{"compound": "the gas-phase reaction Mn(hfac)2 → Mn(hfac) + hfac", "system": "hfac: hexafluoroacetylacetonato", "method": "ωB97M-V//PBE0-D3(BJ)", "remark": "not checked against measurements", "enthalpy of bond dissociation at 298 K [kJ/mol]": 475.6, "free energy change ΔG for the reaction at 298 K, 1 bar [kJ/mol]": 411, "free energy change ΔG for the reaction at 500 K, 1 bar [kJ/mol]": 364, "free energy change ΔG for the reaction at 700 K, 1 bar [kJ/mol]": 318}
{"compound": "polar o-phase (Pca21) ZrO2 (111) film with 2 layers of metal ions and vacuum on both sides", "system": "polar axis c, with 1 × (F⁻ added on the positive face and O replaced by F on the negative face) per 46 Å² cell", "method": "r2SCAN+rVV10", "remark": "the same calculation in HSE06 missed its lab check; the k-mesh can miss a band edge", "bulk-based ionization potential (IP) of the positive polar face [eV]": 7.77, "depth of the bulk valence band maximum below the vacuum level of the negative polar face [eV]": 7.20}
{"compound": "unimolecular gas-phase decomposition of the rearranged TaCl5(C2H4) monocation to TaCl4(C2H4)⁺ + Cl", "method": "ωB97M-V//ωB97X-D3(BJ)", "remark": "not checked against measurements", "fragmentation energy at 0 K [eV]": 1.25}
{"compound": "NaPd3H2", "space_group": "Cmmm, No. 65", "system": "r2SCAN structure, axes c < a < b", "method": "r2SCAN", "average carrier speed at the Fermi level [×10⁵ m/s]": 6.44}
{"compound": "amorphous Si3N4 with 4.3×10¹⁴ cm⁻² NH2 and 4.3×10¹⁴ cm⁻² NH", "system": "reaction N-H* + RuCp2 → N-Ru(C5H5)* + CpH (RuCp2 = bis(cyclopentadienyl)ruthenium) at a full inhibitor layer of acetic acid (bound by AcOH + NH2* → C2H3O2* + NH3; 4.3 per nm²), less one molecule per cell,, 1.16 nm² cell", "method": "r2SCAN+rVV10", "remark": "one patch of a glass that a learned potential made; the slab has a lower form", "Bader atomic charge of the N atom taking part in the reaction, at the transition state [e]": -1.66, "Bader atomic charge of the H atom taking part in the reaction, at the transition state [e]": 0.33, "Bader atomic charge of the Ru atom taking part in the reaction, at the transition state [e]": 0.81, "Bader atomic charge of the C atom taking part in the reaction, at the transition state [e]": -0.18}
{"compound": "amorphous oxide with a metal composition of In:Ga:Zn = 3:1:2", "system": "O atom (bonded to 3 In at 2.02 to 2.14 Å), defect-free, quenched sample 4", "method": "LAK on r2SCAN geometries", "remark": "such values missed their lab check; a learned potential made the glass", "nuclear quadrupole coupling constant C_Q of ¹⁷O [MHz]": 5.28}
{"compound": "Σ29 (423)[11-2] symmetric tilt grain boundary in fcc Rh", "method": "PBEsol + Landauer transport", "remark": "the same calculation in r2SCAN missed its lab check", "resistance-area product [fΩ m²]": 0.401, "1 − T̄ (T̄ = mean electron transmission probability) [%]": 47.5, "Landauer conductance per unit area [×10¹⁵ S/m²]": 1.185}
{"compound": "gas-phase reaction SeMe(OSiMe3) → SeMe + OSiMe3", "method": "a collision-limit estimate on CCSD(T)//PBE0-D3(BJ)", "remark": "not checked against measurements", "log₁₀ of the upper-bound high-pressure-limit rate coefficient in s⁻¹ at 200 °C": -12.0, "log₁₀ of the upper-bound high-pressure-limit rate coefficient in s⁻¹ at 300 °C": -6.6, "log₁₀ of the upper-bound high-pressure-limit rate coefficient in s⁻¹ at 400 °C": -2.9}
{"compound": "wurtzite cadmium selenide", "space_group": "P63mc, No. 186", "system": "interstitial Si atom", "method": "HSE06", "remark": "a lower state may be missing; a further charge may be stable; this method missed its lab check", "lowest stable charge state [e]": 0.00}
{"compound": "amorphous SiO2 surface at a coverage of 4.1 OH per nm²", "system": "C atom (in C6H20AlN3; bonded to 3 H and N; C-N 1.45 Å; one of 2 alike) of reacted Al(NMe2)3 (turned into C6H20AlN3 (with H2 from the slab, on O)), coverage 0.69 per nm²", "method": "PBEsol ΔSCF on r2SCAN+rVV10 geometries", "remark": "not checked against measurements; one small patch, and a learned potential made the glass; the surface is metastable, as it has a lower form; other products may be lower", "C 1s XPS chemical shift from C bound to 3 H and one N in gas-phase Al[N(CH3)2]3 [eV]": 0.00}
{"compound": "tetragonal barium titanium oxide", "space_group": "P4mm, No. 99", "system": "Fe dopant on a Ti site", "method": "r2SCAN", "remark": "the perfect host is probably unstable at 0 K", "local magnetic moment on the Fe atom in charge state -1, within its PAW sphere [μB]": 4.04, "local magnetic moment on the Fe atom in charge state -2, within its PAW sphere [μB]": 3.66}
{"compound": "the aqueous cleavage of the In-Sb bond of InCl2(H2O)-SbH2 (a cluster model of InSb) by acid hydrolysis with H3O⁺", "system": "3 further explicit waters, etchant at 1 mol/L, hydrolysis", "method": "PBE0-D3(BJ)/SMD//B3LYP-D4", "remark": "this method missed its lab check; the change with temperature is unreliable; the metal has fewer neighbors than in many solids, so may react far more easily than its film; the metal may hold too few waters; ωB97M-V's barriers on metals are below measured ones", "log10 of the per-bond transition state theory rate in s⁻¹ at 80 °C in 1 M etchant": -3.5, "log10 of the per-bond transition state theory rate in s⁻¹ at 160 °C in 1 M etchant": -2.3}